When In2PSb [P-4m2] (at 3 GPa) is calculated with vdW-DF3-opt2, the V/N is 23 Å³/atom.
When tetragonal InHBr<sub>2</sub> [I4/mcm] is calculated with HSE06, the enthalpy of formation is -0.5 eV per atom.
When orthorhombic Hf-Ga compound Hf<sub>2</sub>Ga<sub>3</sub> [Cmcm] is calculated with MS-PBEl, the enthalpy of formation is -0.5 eV per atom.
When trigonal PtSe<sub>2</sub>O<sub>6</sub>F<sub>2</sub> [P-3] is calculated with r2SCAN+rVV10, the enthalpy of formation is -0.7 eV per atom.
Measurements on Pd2Si (P-62m) find a formation enthalpy of -240 kJ/mol (298 K). When cubic dipalladium silicide (Pd<sub>2</sub>Si) [Fm-3m] is calculated with PBEsol, the enthalpy of formation is -0.7 eV per atom.
When monoclinic Co-Ag-Cu compound Co<sub>3</sub>Ag<sub>4</sub>Cu [P2/m] (biaxially strained by +1.5% in the (001) plane) is calculated with PBEsol, the longest Co bond length in the first coordination shell is 2.862 Å and the ε<sub>⊥</sub> (normal to the (001) plane) is -1.208 %.
When monoclinic copper niobium oxide (CuNbO<sub>3</sub>) [C2/m] (under uniaxial strain of +0.5% in the [001] direction) is calculated with r2SCAN (remark: doubtful), the m<sub>e</sub>* is 2.07 m0.
We ran SCAN on trigonal In<sub>2</sub>B<sub>2</sub>P<sub>3</sub>As [P3m1] (remark: doubtful: it includes the strain energy of another functional's geometry) and found that its enthalpy of formation is 0.0 eV per atom.
We ran PBEsol+SOC on tetragonal titanium nickel arsenide (TiNi<sub>5</sub>As) [P4/mmm] and found that its DOS within ~0.2 eV of E<sub>F</sub> is 0.468 states/eV per atom.
We ran AM05 on monoclinic ScInGaAlAs<sub>4</sub> [Pm] (under 2 GPa pressure) and found that its harmonic mean of the directional hole effective masses is 0.161 m0.
When ReW2TaS8 [Cm, No. 8] is calculated with LDA, the DOS within ~0.4 eV of E<sub>F</sub> is 0.358 states/eV per atom.
When MnRu4Ge3 [I4/mmm] is calculated with MACE-MPA-0 (machine-learned potential), the V/N is 14 Å³/atom.
We ran MACE-MPA-0 (machine-learned potential) on orthorhombic titanium iron boride (TiFe<sub>2</sub>B<sub>4</sub>) [Immm] (remark: without LO-TO splitting) and found that its highest Γ-point phonon frequency is 773 cm^-1.
We ran B3LYP on Pb4SnS3Se2 [I4/mmm] (at 4 GPa) and found that its computed minimum direct energy gap is 0.794 eV.
We ran r2SCAN on TlGaCl6 [C2] (remark: doubtful) and found that its harmonic mean of the directional hole effective masses is 2.048 m0.
When rhombohedral Hg<sub>2</sub>Zn<sub>5</sub>S<sub>5</sub>Se<sub>2</sub> [R3m] is calculated with PBEsol, the computed band gap is 0.6 eV.